## Si$_2$GeS$_6$ (C2)
WC results
remark: doubtful: it includes the strain energy of another functional's geometry
alloy formation enthalpy from the P3221 parent compounds SiS$_2$ and GeS$_2$: -2.071 meV per atom